{"compound": "FePtNi2", "space_group": "Cmmm", "method": "EAM (force field)", "B_0 [GPa]": 195}
{"compound": "rhombohedral In₂O₃", "system": "+2% biaxial strain in the (0001) plane, other dimensions held", "lab value": "unstrained In2O3 (Ia-3): band gap = 2.7 eV", "method": "LAK", "theoretical lowest direct bandgap [eV]": 1.623}
{"compound": "BiTeCl", "space_group": "No. 186", "method": "PBEsol+D3(BJ)", "V/N [Å^3/atom]": 30.1}
{"compound": "InBNP", "space_group": "No. 187", "method": "DFT (LDA)", "electron band mass [mₑ]": 0.21}
{"compound": "LaAlO₃", "space_group": "No. 140", "lab value": "LaAlO3 (perovskite, R-3c): formation enthalpy = -1801.6 kJ/mol, or -3.7345 eV/atom (298 K)", "method": "DFT-r2SCAN", "remark": "doubtful: it includes the strain energy of another functional's geometry", "formation energy [eV per atom]": -3.68}
{"compound": "α-ZrNBr", "system": "on the lattice of ZrNI", "method": "PBE+D3(BJ)", "Hill-averaged shear modulus G_H [GPa]": 15.74, "polycrystalline Young's modulus (Hill) [GPa]": 36.59, "ν (Hill average)": 0.162}
{"compound": "Ga4PSb2As", "space_group": "Pm", "method": "DFT-PBEsol", "V/N [Å^3/atom]": 24.7}
{"compound": "PdAg₂", "space_group": "No. 71", "system": "at 9 GPa", "method": "DFT-PBE", "DOS at the Fermi level [states/eV per atom]": 0.286, "mean magnitude of the group velocity on the Fermi surface [10⁵ m/s]": 10.31}